Simulation summary

| Formula | Symmetry | Functional | Shear modulus [GPa] | Elastic modulus (E) [GPa] |
|---|---|---|---|---|
| Ga2AlAsTe3 | P1, No. 1 | DFT-r2SCAN | 25 | 61 |
| HfNb3Al2C2 | P63/mmc, No. 194 | DFT-r2SCAN | 116 | 286 |
| Sc2Ti2N3 | C2/m, No. 12 | DFT-r2SCAN | 138 | 332 |
| TiCu3 | P4/nmm, No. 129 | DFT-r2SCAN | 51 | 138 |
| HfGe15Te8Se8 | P1, No. 1 | DFT-r2SCAN | 15 | 37 |
| ZnTi4N3 | P63/mmc, No. 194 | DFT-PBEsol | 122 | 305 |
| TaZnAl | Amm2, No. 38 | DFT-r2SCAN | 118 | 287 |
| CdAlSbTe | R3m, No. 160 | r2SCAN+rVV10 | 12 | 34 |
| Rb2NaSbSe4 | I-42m, No. 121 | r2SCAN+rVV10 | 9 | 23 |
| Ni3ZnGa3 | Ia-3d, No. 230 | DFT-r2SCAN | 76 | 195 |
| RbHfTiN3 | Cmcm | DFT-r2SCAN | 74 | 192 |
| ordered Ta0.4Nb0.6 | I4/mmm, No. 139 | DFT-r2SCAN | 43 | 121 |
| Ti2BN | Cmcm, No. 63 | r2SCAN+rVV10 | 166 | 407 |
| CuSc17Ir6O36 | P1, No. 1 | DFT-r2SCAN | 63 | 169 |
| AlB2-type DyGa2 | - | DFT-r2SCAN | 64 | 153 |
| Ca2TaMoO6 | P21/c, No. 14 | r2SCAN+U | 89 | 228 |